Computed values

crystal  symmetry  system  functional  remark  result
VOF  P2₁/c, no. 14  under uniaxial strain of +1% in the [001] direction  CHGNet 0.3.0 (machine-learned potential)  -  energy relative to the unstrained cell 0.469 meV/atom; uniaxial stress, positive in tension 1.315 GPa
ZrNbCN  P4mm, no. 99  +3% [001] uniaxial strain, lateral dimensions fixed  r2SCAN  doubtful  energy relative to the unstrained cell 16.76 meV/atom
In2Al3N5  R-3m  -1.2% biaxial strain in the (0001) plane  PET-OMAD-S (machine-learned potential)  -  energy relative to the unstrained cell 4.875 meV/atom; mean in-plane stress, positive in tension -6.702 GPa
Ba₆SiGeO₁₀  I4̄2m, no. 121  -1% isotropic strain within the (110) plane  PBEsol  -  energy relative to the unstrained cell 1.656 meV/atom; mean in-plane stress, positive in tension -1.524 GPa
ZrTiO₄  I4̄m2, no. 119  under uniaxial strain of +0.5% in the [110] direction  SevenNet-l3i5 (machine-learned potential)  -  energy relative to the unstrained cell 0.116 meV/atom; uniaxial stress, positive in tension 0.567 GPa
HfSnS2Se2  -  sheet, +1% uniaxial strain in its plane, at right angles to a shortest lattice vector  PBE  -  energy relative to the unstrained cell 0.581 meV/atom; uniaxial stress, positive in tension 0.456 N/m
HgZnSe₂  P3m1, no. 156  +2.4% [11̄00] uniaxial strain, lateral dimensions fixed  PW91  -  energy relative to the unstrained cell 3.258 meV/atom; uniaxial stress, positive in tension 1.556 GPa
macedonite (PbTiO₃)  -  under uniaxial strain of +3% in the [110] direction  PBEsol  -  energy relative to the unstrained cell 6.346 meV/atom
MgZnCl₄  C2/m, no. 12  +3.6% isotropic strain within the (100) plane  CHGNet 0.3.0+D3(BJ) (machine-learned potential)  -  energy relative to the unstrained cell 11.58 meV/atom; mean in-plane stress, positive in tension 2.377 GPa
Al₂NP  R3m, no. 160  under uniaxial strain of -0.8% in the [11̄00] direction  PET-OMat-S (machine-learned potential)  -  energy relative to the unstrained cell 0.404 meV/atom; uniaxial stress, positive in tension -1.137 GPa
cubic perovskite LaAlO₃  -  -1.5% isotropic strain within the (001) plane  PBEsol  -  energy relative to the unstrained cell 6.397 meV/atom; mean in-plane stress, positive in tension -6.429 GPa
NbMoTiVSi₄  Pmm2, no. 25  +1.2% isotropic strain within the (010) plane  PET-MAD-S 1.6 (machine-learned potential)  -  energy relative to the unstrained cell 2.728 meV/atom; mean in-plane stress, positive in tension 1.806 GPa